Computed values

Within r²SCAN+rVV10, the Ag(100) [Fm-3m]/La(100) [Fm-3m] interface, coincidence cell 4 is found to have an interfacial work of separation of 1.89 J m⁻², a shortest film–substrate distance of 2.94 Å and an interfacial contact potential of 1.46 eV.
Within r²SCAN+rVV10, the ZnTe(110) [F-43m]/CuGaS2(110) [I-42d] interface is found to have an interfacial work of separation of 0.321 J m⁻², a shortest film–substrate distance of 2.39 Å and a dipole-induced potential shift at the interface of -0.491 eV.
the Zn2V2O7(110) [C2/m]/MoSe2(0001) [P6_3/mmc] interface was studied in r²SCAN+rVV10, where its interfacial work of separation equals 0.311 J m⁻², its shortest film–substrate distance equals 3.10 Å and its dipole-induced potential shift at the interface equals 0.381 eV.
the FePt(100) [P4/mmm]/GdGaO3(100) [Pnma] interface, coincidence cell 3 was studied in r²SCAN+rVV10 (remark: this method failed a lab check: work of separation), where its interfacial work of separation equals 1.83 J m⁻².